Calculated properties

HSEsol run on Pb2SSe (110) surface [I4_1/amd, No. 141], 8.5 Å film (remark: doubtful: it includes the strain energy of another functional's geometry) finished: surface energy per unit area = 0.32 J m⁻²
DFT (r2SCAN) run on Ti4GaGeN2 (11-20) surface [P-6m2, No. 187], 7.5 Å film finished: near-Fermi-level density of states (DOS, window half-width ≈ 0.2 eV) = 0.547 states/eV per atom
DFT (r2SCAN) run on TaMoCo4 [C2/m], neutral Mo-on-Co antisite (site 1 of 3), 36-atom cell finished: near-Fermi-level density of states (DOS, window half-width ≈ 0.4 eV) = 1.069 states/eV per atom, near-E_F spin polarization = -16.60 %, total magnetization of the cell = 41.61 μB, maximum local spin moment = 1.857 μB
HSE03 run on Zr4CoPt (101) surface [P4/mcc, No. 124], 4.1 Å film finished: electron work function = 3.47 eV